Computed values

ε-Ag2V4O11 [C2/m] by HSE06 (remark: or more) => HSE06 electron effective mass along the heaviest direction 50 m_e
trigonal Ba8Zr3Sb4O24 [P-3m1], carriers: electrons by HSE06 (remark: or more) => HSE06 electron effective mass along the heaviest direction 50 m_e